the reaction HCN* → CH* + N* on Ir(111) precovered with 5.8 CH per nm², 1.03 nm² cell | r2SCAN+rVV10//rev-vdW-DF2 (remark: the same calculation in rev-vdW-DF2 missed its lab check on clean surfaces' barriers) | activation barrier from the adsorbed reactant: 1.28 eV | reverse activation barrier from the separately adsorbed products: 1.88 eV | energy of the transition state relative to the gas-phase reactant: 0.16 eV | energy of the transition state less that on the clean surface, both relative to the gas: 0.96 eV
Si(100)-(2×1), with one H on each dimer atom, band of the antisymmetric C-H stretch of CH2 bonded to C and Si (mixed with the antisymmetric C-H stretch of CH2 bonded to two C; one mode per cell) at the reacting site after the step Si-H* + Si(nPr)(OMe)3 → Si-Si(nPr)(OMe)2* + MeOH, 1.2 nm² cell | r2SCAN+rVV10 (remark: the product may have lower forms) | mean length of the stretching bonds: 1.099 Å | Cartesian force constant between the bond's two atoms (along the bond): 28.7 eV/Å² | share of the named motion in the band: 55 %
zinc blende AlN co-doped with 25% Zn and 8.33% W on the cation sites, no applied stress, one SQS realization with cell contents Al32Zn12W4N48 | r2SCAN+rVV10 | effective coordination number of N: 3.8 | mean bond length of N: 1.910 Å
OH adsorbed on Mo(110) precovered with 15.2 O per nm², 1.12 nm² cell | rev-vdW-DF2 (remark: the surface itself rearranges) | net Bader charge on the adsorbate: -0.38 e | work function change on adsorption: 0.02 eV | highest harmonic wavenumber of the adsorbate: 3620 cm-1
gas-phase dissociative ionization e⁻ + Mo(NCMe) → Mo + MeCN⁺ + 2 e⁻, NCMe: acetonitrile | PBE0-D3(BJ)//ωB97X-D3(BJ) (remark: not checked against measurements) | thermochemical threshold energy at 0 K: 12.51 eV
hydroxylated monoclinic HfO2(-111), with 2.3 terminal OH and 2.3 bridging OH per nm², surface O atom (bonded to 2 H and Hf; donating an H bond to F; 0.2 Å above the adsorbate-free surface's top heavy atom) beside intact adsorbed hexafluorobutadiene, coverage 0.76 per nm² | r2SCAN ΔSCF on r2SCAN+rVV10 geometries (remark: its lab check passed, but had no case like this; a bond of the surface opens) | core-level O 1s binding energy (from the vacuum level of the adsorbate-free surface, calibrated to one measured line): 539.10 eV | core-level O 1s binding-energy shift (relative to the substrate's own line): 3.90 eV | initial-state part of the O 1s shift (relative to the substrate's own line): 1.98 eV | final-state (screening) part of the O 1s shift (relative to the substrate's own line): 1.92 eV
reaction Ru(dmbd)(CO)3* → Ru(CH3C(CH)C(CH2)CH3)(CO)3* + H* on Ru/Si-terminated CsCl-type RuSi(110) precovered with 1.2 dmbd per nm², 1.7 nm² cell, dmbd: 2,3-dimethylbutadiene | optB88-vdW//rev-vdW-DF2 (remark: the same calculation in rev-vdW-DF2 missed its lab check on clean surfaces' barriers) | activation barrier from the adsorbed reactant: 1.25 eV | energy of the transition state relative to the gas-phase reactant: 0.28 eV | energy of the transition state less that on the clean surface, both relative to the gas: 0.06 eV
bare W(110), surface W atom (bonded to 10 W, and to N of the adsorbate; 0.1 Å above the adsorbate-free surface's top heavy atom) beside reacted SiMe3(NHSiMe3) (split into C5H16NSi2 (on W) and CH3 (on W)), coverage 0.88 per nm² | r2SCAN ΔSCF on r2SCAN+rVV10 geometries (remark: its lab check passed, but had no case like this; other products may be lower) | core-level W 4f7/2 binding energy (from the Fermi level, calibrated to one measured line): 31.32 eV | core-level W 4f7/2 binding-energy shift (relative to the substrate's own line): -0.08 eV | initial-state part of the W 4f7/2 shift (relative to the substrate's own line): 0.08 eV | final-state (screening) part of the W 4f7/2 shift (relative to the substrate's own line): -0.16 eV
surface-hydroxylated m-ZrO2(-111) (4.5 OH_br/nm²), surface O atom (bonded to Zr, and to Zr of the adsorbate; accepting an H bond from O; 0.3 Å above the adsorbate-free surface's top heavy atom) beside the adsorbed product of the step O-H* + ZrCp(NMe2)3 → O-Zr(C5H5)(NMe2)2* + HNMe2, θ = 0.75 nm⁻² | PBEsol ΔSCF on r2SCAN+rVV10 geometries (remark: its lab check passed, but had no case like this; the product may have lower forms) | core-level O 1s binding energy (from the vacuum level of the adsorbate-free surface, calibrated to one measured line): 534.38 eV | core-level O 1s binding-energy shift (relative to the substrate's own line): -0.45 eV
a-InGaO (In:Ga = 1:1), H atom (neighbours Ga at 1.64 Å (which has 4 O), In at 2.14 Å (5 O); nearest O at 2.49 and 2.56 Å) at an O vacancy holding one H (charge 0; as H on metal; the missing O was bonded to 1 In and 2 Ga; nearest metals In at 1.6 Å, Ga at 2.0 Å, Ga at 2.7 Å, Ga at 3.5 Å and In at 3.7 Å) | HSE06 on r2SCAN geometries (remark: a learned potential made the glass; this form is never the stable one in HSE06) | net s spin on the atom (in its PAW sphere): 0.003 electrons
SiMe3(NMe2) adsorbed on Ru(0001), with a full layer of H in fcc hollows, coverage 0.99 per nm², intact | r2SCAN+rVV10 (remark: not checked against measurements) | adsorption energy (negative if bound): -0.71 eV
dissociative electron attachment to gas-phase BiBr2 yielding Br⁻ and BiBr | r2SCAN-D4//ωB97X-D3(BJ) (remark: not checked against measurements) | thermochemical threshold energy at 0 K: -0.97 eV
gaseous GeH3(OtBu), name: (tert-butoxy)germane | ωB97M-V without VV10//ωB97X-D3(BJ) (remark: not checked against measurements) | mean static electronic polarizability: 12.8 Å³
bare (111)-oriented copper surface, F atom (bonded to N; one of 2 alike) of intact adsorbed NF2, θ = 1.14 nm⁻² | PBEsol ΔSCF on r2SCAN+rVV10 geometries (remark: its lab check passed, but had no case like this) | core-level F 1s binding energy (from the Fermi level, calibrated to one measured line): 684.48 eV
a-InZnO (In:Zn = 5:1), O atom (bonded to 4 In; 3.11 Å from the defect) at an O vacancy (charge +2; the missing O was bonded to 3 In and 1 Zn; nearest metals Zn at 2.5 Å, In at 2.6 Å, In at 2.7 Å, In at 2.7 Å and In at 3.0 Å) | HSE06 on r2SCAN geometries (remark: such values missed their lab check; a learned potential made the glass) | quadrupole coupling C_Q of ¹⁷O: 1.38 MHz
ZnO in P63mc, hexagonal, (0001) I3 (T2) stacking fault | HSE06 on r2SCAN geometries | step in an electron's potential energy across the fault (going towards the cation face): -0.186 eV